Simulation summary

RPBE//r2SCAN+rVV10 gives the etch step (*Si)SiH2(OH) + HF(g) → *SiH + SiH2F(OH)(g) (HF breaking the last Si-Si back bond) on Si(111) capped by a monolayer of H, one on each topmost Si (periodic surface cell, 1.15 nm² in area) (remark: not checked against measurements) an adsorption energy before reaction (negative if bound) of -0.20 eV, a reaction energy (from the separated reactants to the separated products) of -1.38 eV, a reaction energy (from the separated reactants to the adsorbed products, before desorption) of -1.28 eV and a desorption energy of the gaseous product of -0.10 eV.
ωB97M-V//r2SCAN+rVV10 with a CCSD(T) cluster correction predicts that the etch step (*O)2SiF2 + HCl(g) → (*O)SiClF2 + *OH (HCl breaking the Si-O back bond) on hydroxylated (0001) surface of α-quartz SiO2 with 9.7 geminal silanol groups nm⁻² (periodic surface cell, 1.44 nm² in area) (remark: not checked against measurements) has an adsorption energy before reaction (negative if bound) of -0.48 eV and a reaction energy (from the separated reactants to the product) of 0.79 eV.